Compound	Symmetry	Case	Functional	Remark	Result
α-cristobalite SiO2(101) with 4.9 single silanols per nm²	-	band of the torsion of OH bonded to Si (mixed with the bend of OH bonded to Hf; the higher in wavenumber of 2 such; one mode per cell) at the reacting site before the step O-Hf(C5H5)(OH)2* + H2O → O-Hf(OH)3* + CpH (earlier: HfCp(NMe2)3 binds at O-H and loses NMe2 as HNMe2, then H2O replaces the grafted group's NMe2 with OH, releasing HNMe2 (twice)), 1.6 nm² cell	rev-vdW-DF2	such values missed their lab check in r2SCAN+rVV10	harmonic frequency 855 cm-1
hydroxyl-terminated monoclinic HfO2(-111) with 2.3 terminal and 2.3 bridged OH per nm²	-	band of the antisymmetric Hf-O stretch of O bonded to three Hf and Ru (the higher in wavenumber of 2 such; one mode per cell) at the reacting site after the step O-H* + RuCp2 → O-Ru(C5H5)* + CpH, cell area 1.3 nm²	PBEsol	such values missed their lab check in r2SCAN+rVV10; the product may have lower forms; less sure, as it couples to atoms that were held	harmonic frequency 585 cm-1
β-phase Si3N4 (0001) surface with areal densities of 6.0 NH2/nm² and 6.0 NH/nm²	-	band of the Si-N stretch of NH bonded to Hf and Si (one mode per cell) at the reacting site before the step N-Hf(NH2)(NEtMe)2* + NH3 → N-Hf(NH2)2(NEtMe)* + HNEtMe (earlier: Hf(NEtMe)4 binds at N-H and loses NEtMe as HNEtMe, then NH3 replaces the grafted group's NEtMe with NH2, releasing HNEtMe), cell area 1.5 nm²	r2SCAN+rVV10	such values missed their lab check in r2SCAN+rVV10	harmonic frequency 888 cm-1
bare Si(100), with buckled dimers (p(2×2))	-	band of the antisymmetric Si-C stretch of CH3 bonded to Si (mixed with the rock of CH3 bonded to Si; the higher in wavenumber of 2 such; one mode per cell) at the reacting site after the step SiMe3Cl → SiMe3* + Cl*, 1.2 nm² cell	rev-vdW-DF2	the product may have lower forms	harmonic frequency 730 cm-1
a-InGaZnO4 terminated by OH at an areal density of 6.9 nm⁻²	-	band of the antisymmetric N-C stretch of CH2 bonded to C and N (mixed with the rock of CH3 bonded to C; one mode per cell) at the reacting site before the step O-SiH2(NEt2)* + H2O → O-SiH2(OH)* + HNEt2 (earlier: SiH2(NEt2)2 binds at O-H and loses NEt2 as HNEt2), cell area 1.2 nm²	rev-vdW-DF2	such values missed their lab check in r2SCAN+rVV10; one small patch, and a learned potential made the glass	harmonic frequency 1152 cm-1
bare Mo(110)	-	band of the symmetric Mo-C stretch of C bonded to three Mo, O and Ru (mixed with the skeletal bend at C bonded to three Mo, O and Ru; symmetric Ru-C stretch of C bonded to three Mo, O and Ru; the higher in wavenumber of 2 such; one mode per cell) at the reacting site after the step Ru(dmbd)(CO)3 → Ru(dmbd)(CO)2* + CO* (dmbd = 2,3-dimethylbutadiene), 1.1 nm² cell	r2SCAN+rVV10	such values missed their lab check in r2SCAN+rVV10; the product may have lower forms	harmonic frequency 620 cm-1; harmonic band position after H → D exchange 620 cm-1
hydroxylated hexagonal La2O3(0001), with 10.0 OH per nm²	-	band of the O-H stretch of OH bonded to two La (one mode per cell) at the reacting site after the step O-H* + HfCl4 → O-HfCl3* + HCl, 1.2 nm² cell	r2SCAN+rVV10	such values missed their lab check in r2SCAN+rVV10; one of several forms of this termination; the product may have lower forms	harmonic frequency 3818 cm-1; anharmonic frequency (Morse estimate) 3631 cm-1; harmonic band position after H → D exchange 2780 cm-1
hydroxyl-covered α-Al2O3(1-102) with terminal OH at 4.1/nm² and bridge-bonded OH at 4.1/nm²	-	gain peak (mostly the O-H stretch of hydrogen-bonded OH bonded to three Al; the lower in wavenumber of 2 such) in the infrared difference spectrum (after less before, reacting groups only, field normal to the surface, 20 cm-1 line width) of the step O-H* + HfCl4 → O-HfCl3* + HCl, cell area 1.2 nm²	r2SCAN+rVV10	such values missed their lab check in r2SCAN+rVV10; the product may have lower forms	harmonic frequency 2707 cm-1
4H-carborundum	P63mc, no. 186	Ga_Si–Mg_Si, 4H polytype, charge 0, Cs symmetry, local vibrational mode: the highest of 3, mostly of atoms other than the defect's Mg, in a phonon gap	r2SCAN	its lab check passed, but had no case like this	harmonic vibrational frequency 665 cm-1; ω_harm (²⁶Mg substituted for ²⁴Mg at the defect Mg) 663 cm-1; wavenumber ν̃ in the harmonic approximation (C-13 rather than C-12 at a site 2.10 Å away from the defect's Mg) 651 cm-1
wurtzite gallium mononitride	-	Ca_Ga–F_i, charge -2, Cs symmetry, local vibrational mode: the 6th highest of 8 found about its light atoms, in a phonon gap	r2SCAN	its lab check passed, but had no case like this; further local modes may be missing	harmonic vibrational frequency 444 cm-1; harmonic vibrational frequency with one ¹⁴N atom 2.40 Å from the defect's F replaced by ¹⁵N 439 cm-1